At the DFT (r2SCAN) level, intermetallic Au7In3 (P-1) shows a formation energy per atom of -0.15 eV atom⁻¹.
According to DFT (r2SCAN), intermetallic LaPt2Zn (R-3m) has a formation energy per atom of -1.00 eV atom⁻¹.
At the DFT (r2SCAN) level, SrGaNpO6 (P-31c) shows a formation energy per atom of -2.62 eV atom⁻¹.
At the DFT (r2SCAN) level, CoGeON (P4/mmm) shows a formation energy per atom of -0.20 eV atom⁻¹.
According to r²SCAN+rVV10, ordered Cs1.5Rb0.5CuP (Pm) has a formation energy per atom of -0.41 eV atom⁻¹.
At the r²SCAN+rVV10 level, C12H16FeN2O8 (C2/m) shows a formation energy per atom of -0.55 eV atom⁻¹.
At the r²SCAN+U level, FeGaO3 (iron gallium oxide) (P1) shows a formation energy per atom of -1.92 eV atom⁻¹.
At the r²SCAN+rVV10 level, YHAt2 (P6_3/mmc) shows a formation energy per atom of -1.18 eV atom⁻¹.
According to DFT (r2SCAN), Zr5Sb3Se (P63/mcm) has a formation energy per atom of -0.96 eV atom⁻¹.
According to r²SCAN+rVV10, Sr2LaIr (Amm2) has a formation energy per atom of -0.29 eV atom⁻¹.
At the DFT (r2SCAN) level, Ti5MoZn2 (I4/mmm) shows a formation energy per atom of -0.14 eV atom⁻¹.
At the DFT (r2SCAN) level, BaRb4Ge3O9 (C2) shows a formation energy per atom of -2.08 eV atom⁻¹.
At the DFT (r2SCAN) level, Au6InGa2 (C2/c) shows a formation energy per atom of -0.14 eV atom⁻¹.
At the DFT (r2SCAN) level, PrRuO3 (Pnma) shows a formation energy per atom of -2.33 eV atom⁻¹.
According to DFT (r2SCAN), La2Mg2Ag9In (C222) has a formation energy per atom of -0.27 eV atom⁻¹.
At the r²SCAN+rVV10 level, GaSr2AsTe5 (Cmc2_1) shows a formation energy per atom of -0.99 eV atom⁻¹.
At the r²SCAN+rVV10 level, Fr6SnCl8 (R-3) shows a formation energy per atom of -2.03 eV atom⁻¹.
At the DFT (r2SCAN) level, CaRuF6 (calcium ruthenium fluoride) (P312) shows a formation energy per atom of -2.84 eV atom⁻¹.
According to r²SCAN+rVV10, Rb2Ag2NpSe4 (C2/m) has a formation energy per atom of -1.18 eV atom⁻¹.
At the r²SCAN+rVV10 level, C14H12F2N4O4 (Cc) shows a formation energy per atom of -0.36 eV atom⁻¹.
According to r²SCAN+rVV10, SbICl4 (P1) has a formation energy per atom of -0.73 eV atom⁻¹.
According to DFT (r2SCAN), RbBa2Mg2F9 (R3m) has a formation energy per atom of -3.87 eV atom⁻¹.
At the DFT (r2SCAN) level, Na6CuCl8 (sodium copper chloride) (I4/mmm) shows a formation energy per atom of -1.81 eV atom⁻¹.
According to r²SCAN+rVV10, Ag3I2Br2 (P-1) has a formation energy per atom of -0.32 eV atom⁻¹.